Simulation summary

Task: estimate the hybrid DFT (HSE06) result for Rb3U2NpSe6 in C2/m.
Answer: calculated minimum vertical gap between the valence and conduction bands 1.20 eV

Task: estimate the hybrid DFT (HSE06) result for RbLiZrSe3 in P2_1/m, monoclinic.
Answer: calculated minimum vertical gap between the valence and conduction bands 1.78 eV, calculated SOC-corrected band gap 1.64 eV and calculated direct band gap with SOC 1.64 eV

Task: estimate the hybrid DFT (HSE06) result for Bi3PoCl7 in P3m1, trigonal.
Answer: calculated minimum vertical gap between the valence and conduction bands 3.26 eV, calculated SOC-corrected band gap 1.49 eV and calculated direct band gap with SOC 1.86 eV

Task: estimate the hybrid DFT (HSE06) result for TlAgSe in Pnma, orthorhombic.
Answer: calculated minimum vertical gap between the valence and conduction bands 1.23 eV, calculated SOC-corrected band gap 1.00 eV and calculated direct band gap with SOC 1.09 eV

Q: What does r²SCAN+rVV10 give for C5H8BrIN2OS in P-1, triclinic?
A: The calculated minimum vertical gap between the valence and conduction bands is 2.69 eV and the calculated SOC-corrected band gap is 2.60 eV.

Task: estimate the hybrid DFT (HSE06) result for Na2CuAlAs2 in Ibam, orthorhombic.
Answer: calculated minimum vertical gap between the valence and conduction bands 1.42 eV and calculated SOC-corrected band gap 1.41 eV

Task: estimate the r²SCAN+rVV10 result for Cs2TiSe4 in C2/m.
Answer: calculated minimum vertical gap between the valence and conduction bands 1.86 eV

Task: estimate the hybrid DFT (HSE06) result for TaS3 in P21/m.
Answer: calculated minimum vertical gap between the valence and conduction bands 0.74 eV, calculated SOC-corrected band gap 0.49 eV and calculated direct band gap with SOC 0.72 eV
Experiment gives TaS3 (orthorhombic, C2221) a band gap of 0.11 eV (charge-density-wave (Peierls) gap 2Δ, below the Peierls transition, magnetic susceptibility vs temperature).

Task: estimate the DFT (r2SCAN) result for SrBi2IrO6 in P2_1/c, monoclinic.
Answer: calculated minimum vertical gap between the valence and conduction bands 0.38 eV

Q: What does hybrid DFT (HSE06) give for Na3Ce2YSe6 in C2/m, monoclinic?
A: The calculated minimum vertical gap between the valence and conduction bands is 3.07 eV.

Q: What does hybrid DFT (HSE06) give for K2Cu4Sc4S9 in C2/m?
A: The calculated minimum vertical gap between the valence and conduction bands is 1.80 eV and the calculated SOC-corrected band gap is 1.61 eV.

Task: estimate the hybrid DFT (HSE06) result for HfPN3 in C2/c.
Answer: calculated minimum vertical gap between the valence and conduction bands 4.04 eV, calculated SOC-corrected band gap 3.55 eV and calculated direct band gap with SOC 4.03 eV